Calculated properties

Crystal, System, Method, Remark, Cl-Si bond length in the transition state (breaking bond) [Å], "Imaginary frequency of the transition state (magnitude, rigid slab) [cm⁻¹]", Bader charge on the adsorbate in the transition state (net) [e], ΔE_ZPE‡ for the forward reaction [eV]
elementary step SiCl₄* → SiCl₃* + Cl* on the Ni/Si-terminated NiSi(111) surface precovered by 1.3 iPr-amd nm⁻², "1.54 nm² cell, iPr-amd: N,N'-diisopropylacetamidinate", rev-vdW-DF2, DFT didn't follow the whole path, 2.12, 93, -0.32, -0.02